Computed values

| Formula | Symmetry | Theory | Remark | Result |
|---|---|---|---|---|
| RuNi2Al3 | P-3m1 | SevenNet-l3i5 (machine-learned potential) | - | bulk modulus 180 GPa |
| RbCdIrH$_6$ | F$\bar{4}$3m, no. 216 | PET-MAD-S 1.6 (machine-learned potential) | without LO-TO splitting | highest zone-center phonon 2018 cm⁻¹ |
| Ta$_2$NbC$_2$ | C2/c, no. 15 | HSE06 hybrid DFT | - | density of states within about 0.2 eV of the Fermi level 0.289 states/eV per atom |
| Na$_2$CdZn$_3$AlGaSe$_8$ | P1, no. 1 | AM05 | doubtful: it includes the strain energy of another functional's geometry | formation energy -0.75 eV per atom |